DFT results

| Crystal | Space group | measured | Method | Result |
|---|---|---|---|---|
| trigonal Ru2BaO6 | P-31m, no. 162 | - | DFT-r2SCAN | mass density 5.38 g/cm³; decomposition energy (negative if stable) -38 meV/atom; cohesive energy 5.19 eV/atom |
| tetragonal RhEuSi3 | I4mm, no. 107 | - | DFT-r2SCAN | mass density 6.46 g/cm³; decomposition energy (negative if stable) -31 meV/atom; cohesive energy 5.07 eV/atom; total DOS at the Fermi energy 0.44 per eV per atom |
| LiOH·3H2O | P21/m | - | r²SCAN+D4 | mass density 1.64 g/cm³; decomposition energy (negative if stable) 10 meV/atom |
| tetragonal Ca2SrH4Te | P4/mmm, no. 123 | - | DFT-r2SCAN | mass density 3.44 g/cm³; decomposition energy (negative if stable) 68 meV/atom; cohesive energy 3.14 eV/atom |
| C2S4F2 | P-1 | - | PBE+D3 | mass density 2.03 g/cm³ |
| tetragonal CoSrO3 | P4/mmm, no. 123 | CoSrO3 (perovskite, Pm-3m): density 5.605 g/cm³ (from unit-cell volume) | r²SCAN+U | mass density 5.77 g/cm³; decomposition energy (negative if stable) 81 meV/atom; total DOS at the Fermi energy 0.26 per eV per atom |
| monoclinic MgP2O6 | C2, no. 5 | MgP2O6 (amorphous): density 2.43 g/cm³ (melt-quenched glass) | DFT-r2SCAN | mass density 2.50 g/cm³; cohesive energy 5.38 eV/atom |
| Cr3V5O16 | P1 | - | r²SCAN+U | mass density 4.62 g/cm³; decomposition energy (negative if stable) 29 meV/atom |